[PBE0-D3(BJ)] gaseous NbO(OEt)3: shortest Nb-O distance (centre to ligand) = 1.703 Å, longest Nb-O distance (centre to ligand) = 1.890 Å, intrinsic atomic orbital charge on the central Nb = 1.71 e, Bader charge on the central Nb = 2.72 e
[r²SCAN+rVV10] monolayer of NbOCl2 isostructural with NbOI2, subjected to +1% biaxial strain, after structural optimization of a polar input geometry (remark: not checked against measurements): shortest Nb-O distance (Nb with 6 neighbors) = 1.80 Å, longest Nb-O distance (Nb with 6 neighbors) = 2.10 Å, shortest Nb-Cl distance (Nb with 6 neighbors) = 2.44 Å, longest Nb-Cl distance (Nb with 6 neighbors) = 2.53 Å
[ωB97X-D3(BJ)] gaseous NbO(OMe)2⁻, singlet, anion of: dimethoxooxoniobium: shortest Nb-O distance (center to ligand) = 1.729 Å, longest Nb-O distance (center to ligand) = 1.946 Å, smallest O-Nb-O angle = 117 degrees, largest O-Nb-O angle = 126 degrees
[rev-vdW-DF2] B-Nb2O5 (remark: has imaginary modes): shortest Nb-O distance = 1.810 Å, shortest O-O distance = 2.645 Å
[r²SCAN+rVV10] monolayer of NbOBr2 isostructural with NbOI2, at +4% strain along the halogen-bridged axis with the other axis held, uniform polarization reversal at fixed lattice, at the transition state (remark: not checked against measurements): shortest Nb-O distance (Nb with 6 neighbors) = 1.83 Å, longest Nb-O distance (Nb with 6 neighbors) = 2.04 Å, shortest Nb-Br distance (Nb with 6 neighbors) = 2.59 Å, longest Nb-Br distance (Nb with 6 neighbors) = 2.71 Å
[ωB97X-D3(BJ)] gaseous NbO(OH)3⁻, doublet, anion of: trihydroxooxoniobium: shortest Nb-O distance (center to ligand) = 1.739 Å, longest Nb-O distance (center to ligand) = 2.043 Å, smallest O-Nb-O angle = 81 degrees, largest O-Nb-O angle = 117 degrees
[ωB97X-D3(BJ)] gaseous NbO2(OH)⁻, doublet, anion of: hydroxodioxoniobium: shortest Nb-O distance (center to ligand) = 1.752 Å, longest Nb-O distance (center to ligand) = 1.991 Å, smallest O-Nb-O angle = 114 degrees, largest O-Nb-O angle = 116 degrees
[ωB97X-D3(BJ)] gaseous NbO(OMe)3⁺, doublet, cation of: trimethoxooxoniobium: shortest Nb-O distance (center to ligand) = 1.809 Å, longest Nb-O distance (center to ligand) = 1.904 Å, smallest O-Nb-O angle = 103 degrees, largest O-Nb-O angle = 113 degrees